Computed values

## the reaction Mo((CH3)3CN)2(N(CH3)2)* → Mo((CH3)3CN)(N(CH3)2)* + (CH3)3CN* on Mo(110)
r²SCAN+rVV10//rev-vdW-DF2 results
remark: the same calculation in rev-vdW-DF2 missed its lab check; the saddle has no imaginary mode on a rigid slab
activation energy from the adsorbed reactant: 0.42 eV

## *AlCl3I → *AlCl3 + *I on theta-CuAl2(001) (Al-terminated)
r²SCAN+rVV10//rev-vdW-DF2 results
remark: the same calculation in rev-vdW-DF2 missed its lab check; the top lies below the separated reactants or products
activation energy from the adsorbed reactant: -0.01 eV

## Al(C2H5)3F(a) → Al(C2H5)2F(a) + C2H5(a) at the Al-terminated Al3Ti(110) surface
optB88-vdW//rev-vdW-DF2 results
remark: the same calculation in rev-vdW-DF2 missed its lab check
activation energy from the adsorbed reactant: 0.41 eV

## the reaction SiClCH3* → CH3* + SiCl* on Si-terminated tetragonal WSi2(112)
rev-vdW-DF2 results
remark: this method missed its lab check; the surface itself rearranges; a much lower path may exist
activation energy from the adsorbed reactant: 1.24 eV

## *NH3 → *NH2 + *H on Ru(0001) predosed with oxygen to 7.9 atoms nm⁻², 1.02 nm² cell
optB88-vdW//rev-vdW-DF2 results
remark: the same calculation in rev-vdW-DF2 missed its lab check on clean surfaces' barriers
activation energy from the adsorbed reactant: 1.84 eV
reverse activation barrier from the separately adsorbed products: 0.97 eV
transition-state energy relative to the gas-phase reactant: 0.40 eV
ΔE_TS relative to the clean surface (gas-phase reference for both): 0.30 eV

## splitting of SiH2OC(CH3)(CHC(CH3)(O))* on Ir(111) into co-product adsorbates acetylacetonate (acac*) and SiH2*, acac: acetylacetonate
optB88-vdW//rev-vdW-DF2 results
remark: the same calculation in rev-vdW-DF2 missed its lab check; a pose with a barely broken bond is lower; only an estimate, as no saddle converged; further bonds break past the saddle; the top lies below the separated reactants or products
activation energy from the adsorbed reactant: 0.15 eV

## CH3C(CH3)(O)NC(CH3)N(a) → CH3C(CH3)O(a) + CH3C(N)N(a) on the copper (111) surface
optB88-vdW//rev-vdW-DF2 results
remark: the same calculation in rev-vdW-DF2 missed its lab check; the top lies below the separated reactants or products
activation energy from the adsorbed reactant: 0.96 eV

## the reaction NH* → H* + N* on N-terminated ε-TaN(10-11)
r²SCAN+rVV10//rev-vdW-DF2 results
remark: the same calculation in rev-vdW-DF2 missed its lab check
activation energy from the adsorbed reactant: 1.64 eV

## surface reaction CHOH_ads → COH_ads + H_ads on single-crystal Pt(111)
RPBE//rev-vdW-DF2 results
activation energy from the adsorbed reactant: 0.57 eV

## IrCl2* → IrCl* + Cl* step on the Si-terminated IrSi(011) slab (axes b < a < c)
RPBE//rev-vdW-DF2 results
remark: the saddle has no imaginary mode on a rigid slab; the top lies below the separated reactants or products
activation energy from the adsorbed reactant: -0.01 eV

## reaction Co(iPr-dad)2* → Co(CH3CH(CH3)NCHCNCH(CH3)CH3)(iPr-dad)* + H* on Co/Si-terminated CoSi(100), iPr-dad: 1,4-diisopropyl-1,4-diazabutadiene
r²SCAN+rVV10//rev-vdW-DF2 results
remark: the same calculation in rev-vdW-DF2 missed its lab check; the energy of spin polarization is rev-vdW-DF2's; an adsorbed state has a lower form, perhaps behind a barrier; the slab's lower magnetic state isn't used
activation energy from the adsorbed reactant: 0.99 eV

## surface decomposition of SiHF2* to SiHF* + F* on the Si termination of tetragonal-phase MoSi2(112)
rev-vdW-DF2 results
remark: this method missed its lab check; the saddle is mainly another motion than the bond's breaking
activation energy from the adsorbed reactant: 0.40 eV

## *NH3 → *NH2 + *H on Rh(111) predosed with chlorine to 7.0 atoms nm⁻², 1.01 nm² cell
rev-vdW-DF2 results
remark: this method missed its lab check on clean surfaces' barriers
activation energy from the adsorbed reactant: 1.90 eV
reverse activation barrier from the separately adsorbed products: 0.89 eV
transition-state energy relative to the gas-phase reactant: 0.75 eV
ΔE_TS relative to the clean surface (gas-phase reference for both): 0.52 eV

## surface step SiO(ads) → O(ads) + Si(ads) on CoSi2(111) with Si termination
RPBE//rev-vdW-DF2 results
activation energy from the adsorbed reactant: 1.04 eV
transition-state energy relative to the gas-phase reactant: -0.88 eV

## elementary step CCHC* + * → CHC* + C* on Co(0001)
rev-vdW-DF2 results
remark: this method missed its lab check; the barrier may be too low, as DFT didn't follow the whole path
activation energy from the adsorbed reactant: 1.08 eV

## the reaction Ti(NH3)I4* → Ti(NH2)I4* + H* on N/Ti-terminated TiN(100)
RPBE//rev-vdW-DF2 results
activation energy from the adsorbed reactant: 1.64 eV

## the reaction CCCC* → CCC* + C* on Al-terminated γ-TiAl(110)
r²SCAN+rVV10//rev-vdW-DF2 results
remark: the same calculation in rev-vdW-DF2 missed its lab check; the surface itself rearranges; the slab's lower magnetic state isn't used
activation energy from the adsorbed reactant: 1.04 eV

## CH3C(C)CH(a) → CH3CC(a) + CH(a) at the Al-terminated RuAl(100) surface
r²SCAN+rVV10//rev-vdW-DF2 results
remark: the same calculation in rev-vdW-DF2 missed its lab check
activation energy from the adsorbed reactant: 1.68 eV

## CHNH(ads) → CH(ads) + NH(ads) on NiSi(010) (Ni–Si termination, axis order b < a < c)
RPBE//rev-vdW-DF2 results
activation energy from the adsorbed reactant: 1.36 eV

## C2H6(a) → C2H5(a) + H(a) on HfN(100)-Hf/N
r²SCAN+rVV10//rev-vdW-DF2 results
remark: the same calculation in rev-vdW-DF2 missed its lab check; the program warned about an electronic state
activation energy from the adsorbed reactant: 1.24 eV
transition-state energy relative to the gas-phase reactant: 0.85 eV

## the reaction Al(C2H5)(Cp)* → Al(Cp)* + C2H5* on Al/Sc-terminated Al3Sc(111)
rev-vdW-DF2 results
remark: this method missed its lab check
activation energy from the adsorbed reactant: 0.60 eV

## surface reaction WF5_ads → WF4_ads + F_ads on single-crystal W(110)
optB88-vdW//rev-vdW-DF2 results
remark: the same calculation in rev-vdW-DF2 missed its lab check; the saddle is mainly another motion than the bond's breaking
activation energy from the adsorbed reactant: 0.28 eV

## elementary step CH3C* + * → CH2C* + H* on Mo5Si3(110) with Si termination
r²SCAN+rVV10//rev-vdW-DF2 results
remark: the same calculation in rev-vdW-DF2 missed its lab check
activation energy from the adsorbed reactant: 0.52 eV

## reaction HCl* → Cl* + H* on Si-terminated C54-TiSi2(111) precovered with 8.8 Si per nm², 1.36 nm² cell
optB88-vdW//rev-vdW-DF2 results
remark: the same calculation in rev-vdW-DF2 missed its lab check on clean surfaces' barriers
activation energy from the adsorbed reactant: 0.36 eV
reverse activation barrier from the separately adsorbed products: 1.30 eV
transition-state energy relative to the gas-phase reactant: 0.08 eV
ΔE_TS relative to the clean surface (gas-phase reference for both): 0.22 eV